Calculated properties

1. cubic Co2GaPb(110) in Fm-3m, No. 225, slab: large: BEEF-vdW, on RPBE's structures O adsorption energy (BEEF-vdW) -0.39 eV
2. cubic MgAg2Cd in Fm-3m, No. 225: r2SCAN theoretical VBM–CBM gap 0.00 eV
3. orthorhombic DyPdCd2 in Cmcm, No. 63: r2SCAN average volume per atom 21.4 A^3/atom
4. Ti2MnPdSb2 in R3m: r2SCAN largest atom-resolved magnetic moment 2.56 μ_B, saturation magnetic polarisation J_s 0.00 T, magnitude of the spin polarization at the Fermi level 0.00 %
5. tetragonal Ti2Mo3Si3(121) in I4/m, No. 87: r2SCAN surface energy σ 2.46 J/m2
6. Ba24Mn7SiO40 in I-4m2: r²SCAN+U average volume per atom 17.2 A^3/atom
7. orthorhombic Ba2TiS4 in Pnma, No. 62, spin-paired calculation: r²SCANh E_form -2.17 eV atom⁻¹
8. triclinic Mn13Fe2(001) in P-1, No. 2: RPBE (remark: relaxed again to a c axis 15% shorter than its try's) DFT (RPBE) adsorption energy for O* -1.22 eV, DFT (RPBE) adsorption energy for C* 1.44 eV, RPBE adsorption energy of C relative to that of O 2.66 eV
9. cubic In4GeS4 in Pa-3, No. 205, C at the Ge position: r²SCAN, against HSE06's band edges donor CTL below the CB minimum 1.73 eV, depth ΔE of the deepest defect level from the closer of E_c and E_v 0.29 eV
10. monoclinic ScHf5N4 in C2/m, No. 12, H interstitial: r2SCAN binding energy of a single interstitial H atom 0.56 eV, effective volume of one added hydrogen atom -0.5 Å^3, change in total magnetization of the cell upon insertion of one H atom 0.00 μ_B
11. orthorhombic scandium monogermanide (ScGe) in Cmcm, No. 63, (010) face: r2SCAN surface energy σ 1.08 J/m2
12. tetragonal TlBaAg2Te4 in I4mm, No. 107: r²SCAN+rVV10 density ρ 7.30 g/cm³, energy above the lowest-energy combination of other phases -2 meV atom⁻¹, E_coh per atom 3.28 eV atom⁻¹, total DOS at the Fermi energy 0.19 per eV per atom